First-principles data

rev-vdW-DF2 run on acetone adsorbed on bare C54-TiSi2(001), coverage 0.64 per nm², intact (remark: not checked against measurements; the thin slab distorts; the surface is metastable, as it has a lower form) finished: E_ads (negative for stable adsorption) = -2.07 eV
a mean-field microkinetic model on RPBE//rev-vdW-DF2 (worse than guessing on published processes) run on thermal ALD of Rh on Rh(111) from Rh(MeCp)(chd), then CH3CH(CH3)OH, doses: 10 Pa for 2 s then 100 Pa for 10 s, with 5 s purges, chd: 1,3-cyclohexadiene (remark: this model missed its lab check; the model has no sink for the precursor's carbon, so any that stays limits growth; no growth of Rh; that may be false, as this functional puts deposition too far uphill) finished: net number of Rh atoms deposited per unit area per cycle at 100 °C = 0.00 atoms/nm², net number of Rh atoms deposited per unit area per cycle at 200 °C = 0.00 atoms/nm², net number of Rh atoms deposited per unit area per cycle at 300 °C = 0.00 atoms/nm², net number of Rh atoms deposited per unit area per cycle at 400 °C = 0.00 atoms/nm²
rev-vdW-DF2 run on solid Pd(C12H28NP2Te2)2 (C12H28NP2Te2 has SMILES CC(C)P(=[Te])(N=P([Te-])(C(C)C)C(C)C)C(C)C), molecular crystal, space group P-1, 1 formula unit per primitive cell finished: volumetric mass density = 1.993 g/cc
transition-state theory with Eckart tunneling on PBE0-D3(BJ)//ωB97X-D3(BJ) run on gas-phase reaction WF6 + SiF(OH)(OSiH3)2 → W(OSiF(OSiH3)2)F5 + HF, second reactant: a molecular model of a silanol beside a fluoride; surface modeled: silica (remark: not checked against measurements) finished: base-10 logarithm of the limiting high-pressure rate constant k∞ in cm³ molecule⁻¹ s⁻¹ at 100 °C = -24.7, base-10 logarithm of the limiting high-pressure rate constant k∞ in cm³ molecule⁻¹ s⁻¹ at 200 °C = -22.9, base-10 logarithm of the limiting high-pressure rate constant k∞ in cm³ molecule⁻¹ s⁻¹ at 300 °C = -21.8, base-10 logarithm of the limiting high-pressure rate constant k∞ in cm³ molecule⁻¹ s⁻¹ at 400 °C = -20.9
transition-state theory on CCSD(T)//PBE0-D3(BJ) run on gas-phase reaction ZrCl3(OiPr) → ZrHCl3 + Me2CO (remark: not checked against measurements; the saddle lies below the separated products; a structure keeps a stray imaginary mode) finished: common logarithm of the unimolecular rate coefficient in the high-pressure limit (s⁻¹), 200 °C = -10.7, common logarithm of the unimolecular rate coefficient in the high-pressure limit (s⁻¹), 300 °C = -5.6, common logarithm of the unimolecular rate coefficient in the high-pressure limit (s⁻¹), 400 °C = -2.3
PBEsol run on Al-doped rutile TiO2 with 2 Al replacing Ti and 1 O vacancy per 16 formula units, lowest arrangement found, (101) film clamped to the lattice of IrO2, space group P1, the ideal rutile cell's axes, single domain at 0 K and fixed strain (remark: the same calculation in r2SCAN+rVV10 missed its lab check; the rutile cell can't hold a distortion that may lower it; a very soft mode makes the permittivity uncertain normal to the film; functionals give different space groups; for one orientation of the dopants; the cell is polar, so this may be a frozen ferroelectric's response; undoped rutile TiO2 comes out much too soft) finished: directionally averaged static relative permittivity εr = 254, total (electronic + ionic) out-of-plane dielectric constant = 426, total (electronic + ionic) dielectric constant along a = 113, static dielectric tensor component εbb = 91.7, c-axis static κ = 560
RPBE//rev-vdW-DF2 run on the reaction WCl6* → WCl5* + Cl* on Si-terminated tetragonal WSi2(112) (remark: the barrier may be too low, as DFT didn't follow the whole path; the top lies below the separated reactants or products) finished: Ea from the adsorbed reactant = -0.04 eV, transition-state energy relative to the gas-phase reactant = -1.34 eV
r2SCAN (VASP) run on GaAs (gallium monoarsenide) (space group #216), Fe_Ga at the ESF on the (111) plane, charge 0, relative to its site in the bulk (remark: not checked against measurements) finished: relative energy of the site in a cubic-stacked layer 1.2 Å from the fault centre towards the anion-terminated face = -0.009 eV, site energy at 2.0 Å from the fault center toward the cation face (hexagonal stacking) = -0.023 eV, E_site (hexagonal stacking, 4.5 Å from the fault midplane toward the anion face) = -0.027 eV, E_site at d = 5.3 Å from the fault center (cation-face side, cubic layer) = -0.007 eV, E_site at d = 8.6 Å from the fault center (cation-face side, cubic layer) = 0.001 eV
a collision-limit estimate on PBE0-D3(BJ) run on gas-phase reaction TaCl(NMe2)4 → TaCl(NMe2)3 + NMe2 (remark: not checked against measurements) finished: log10 of an upper bound on the high-pressure rate constant in s⁻¹ at 200 °C = -10.5, log10 of an upper bound on the high-pressure rate constant in s⁻¹ at 300 °C = -5.2, log10 of an upper bound on the high-pressure rate constant in s⁻¹ at 400 °C = -1.5
HSE06 run on erbium-doped wurtzite GaN (50% of cation sites), stress-free, one quasi-random Ga24Er24N48 cell, single domain (remark: the same calculation in r2SCAN+rVV10 missed its lab check) finished: effective piezoelectric coefficient d33,f of a clamped film along c = 14.34 pm/V
HISS run on V_O with added N near the a-Al2O3/a-InGaZnO4 interface, 0.6 Å into the amorphous Al2O3 from interface 1 (remark: one site in one model; shallow levels aren't counted; includes a wider rearrangement of the stack) finished: most stable defect charge state with the Fermi energy at the amorphous InGaZnO4 valence-band edge = 3 e, q at EF = E_CBM of amorphous InGaZnO4 = -1 e
harmonic transition-state theory on rev-vdW-DF2 run on SiCl2F* → SiClF* + Cl* on Co/Si-terminated CoSi(100) (remark: this method missed its lab check on barriers) finished: log10 of the rate constant of the forward reaction in s⁻¹ at 200 °C = 11.3, log10 of the rate constant of the forward reaction in s⁻¹ at 300 °C = 11.6, log10 of the rate constant of the forward reaction in s⁻¹ at 400 °C = 11.8, log₁₀(k_−1/s⁻¹), reverse step, per site with θ = 1 for each reacting adsorbate, T = 300 °C = 13.0
transition-state theory on r2SCAN+rVV10 run on bare tungsten(110), reaction MoO2Cl2 → MoOCl2* + O* at a full inhibitor layer of acetylacetone (enol) (bound by Hacac → C5H7O2* + ½ H2; 2.7 per nm²), 1.48 nm² cell, gas at 10 Pa (remark: not checked against measurements; from a constrained structure, not a true saddle; the rate leaves out the wait in a deeper state, so may be far too fast; the top may be a constrained point on the way into the layer; with estimated vibrations) finished: Arrhenius activation energy referenced to the adsorbed state at 400 °C = 0.43 eV, log10 of the pre-exponential factor for the reaction from the adsorbed state in s⁻¹ at 400 °C = 12.2, log10 of the rate constant from the adsorbed state in s⁻¹ at 400 °C = 9.0, common logarithm of the rate coefficient for the reverse process (per second) at 400 °C = -10.3, log10 of the reactive sticking probability at 400 °C = -3.7
B2GP-PLYP-D3(BJ)//ωB97X-D3(BJ) run on gaseous GeCl(OH)2, name: chlorodihydroxogermanium (remark: not checked against measurements) finished: vertical ionization energy = 9.16 eV, adiabatic IP = 7.94 eV, EA_v = 2.01 eV, EA_adiab = 3.04 eV, anion vertical electron detachment energy (VEDE) = 3.95 eV
ωB97M-V//ωB97X-D3(BJ) run on O⁻ formation from gaseous TeOCl by electron-induced ion-pair dissociation, leaving TeCl⁺ (remark: not checked against measurements) finished: 0 K thermochemical limit for the reaction = 10.88 eV
LAK on r2SCAN geometries run on low-density amorphous structure of InGaZnO4 at 5.24 grams per cubic centimetre, O atom (bonded to 2 Ga and 1 Zn at 1.84 to 1.92 Å), defect-free, quenched sample 4 (remark: such values missed their lab check; a learned potential made the glass) finished: ¹⁷O quadrupole coupling C_Q (eQV_zz/h) = 4.93 MHz